With r²SCAN, we obtain for NbO(PO4) in P4/n a magnetic moment of 0.00 μB/atom. With r²SCAN, we obtain for SrCu2Sn2 in I4/mmm a calculated density of 6.77 g/cm^3, an atomization energy per atom of 3.49 eV per atom and an electronic DOS g(EF) of 0.38 per eV per atom.